Calculated properties

crystal; method; remark; result
4H-SiC, doped with 10^20.2 cm⁻³ Al, grown at 1600 °C with anion share 0.8; our DFT code (r2SCAN); -; "common logarithm of the number of holes per cubic centimeter 19.77; acceptor energy level 0.160 eV; log10 of the compensating charge concentration in cm⁻³ 15.94; supersaturation Δμ 0.143 eV"
ZnTe containing 10^17 Ag atoms/cm³, grown at 400 °C and anion richness 1 (0 = anion-poor, 1 = anion-rich); VASP (PBEsol with hybrid band edges); -; "common logarithm of the number of holes per cubic centimeter 16.88; acceptor energy level 0.0820 eV; log10 of the compensating charge concentration in cm⁻³ 14.5; supersaturation Δμ -0.198 eV"
niobium-doped WS2 with a dopant concentration of 10^19.5 cm⁻³, annealed at 425 °C after growth at 925 °C, an anion share of 0.7 and a hydrogen partial pressure of 10^−3.5 bar; our DFT code (r2SCAN); hydrogen from H2 or its compound with the anion, whichever gives it the lower chemical potential; "common logarithm of the number of holes per cubic centimeter 18.99; acceptor energy level 0.110 eV; supersaturation Δμ -0.724 eV"
SnSe containing 10^18.35 Na atoms/cm³, grown at 300 °C and anion richness 0.3 (0 = anion-poor, 1 = anion-rich); VASP (PBEsol with hybrid band edges); -; "common logarithm of the number of holes per cubic centimeter 18.35; acceptor energy level 0.00163 eV; log10 of the compensating charge concentration in cm⁻³ 15.09; supersaturation Δμ -0.127 eV"